First-principles data

Mn5Fe2Ni3 in Cmmm, (110) facet, 6.9 Å slab by DFT-r2SCAN (remark: doubtful: this method may have relaxed the cell to another structure than the given one) => surface energy σ 2.28 J m⁻²
CaLa2Pd in Pnma, (100) surface, 11.1 Å film by DFT-PBEsol => surface energy σ 0.90 J m⁻²
Sr2OPo in P4/nmm, (001) facet, 9.5 Å slab by r²SCAN+D3(BJ) (remark: doubtful: it includes the strain energy of another functional's geometry) => surface energy σ 0.37 J m⁻²
KAsF6 in R-3m, (11-20) facet, 3.7 Å slab by PET-MAD-S 1.6 (machine-learned potential) => surface energy σ 0.14 J m⁻²
MgYPdAu in F-43m, (110) facet, 4.8 Å slab by DFT-r2SCAN => surface energy σ 1.00 J m⁻²
MnFe2CoNi2 in P4/mmm, (110) facet, 3.4 Å slab by DFT-PBEsol => surface energy σ 2.58 J m⁻²
CrV2MoN4 in P3m1, (11-20) facet, 6.8 Å slab by DFT (LDA) (remark: doubtful: it includes the strain energy of another functional's geometry) => surface energy σ 3.31 J m⁻²
BaLaAl2Ge2 in P-3m1, (11-20) surface, 8.6 Å film by DFT-r2SCAN => surface energy σ 0.87 J m⁻²
LaNiGa in P63/mmc, (11-20) surface, 8.5 Å film by DFT-PBEsol => surface energy σ 1.26 J m⁻²
Hf5N4 in I4/m, (100) facet, 10.6 Å slab by DFT-r2SCAN => surface energy σ 2.27 J m⁻²
Sc4BBrCl4 in C2/m, (010) facet, 5.3 Å slab by r²SCAN+SOC (remark: doubtful: it includes the strain energy of another functional's geometry) => surface energy σ 1.02 J m⁻²
VAlO3 in P21/m, (110) facet, 10.4 Å slab by DFT-PBEsol (remark: not the ground state) => surface energy σ 0.95 J m⁻²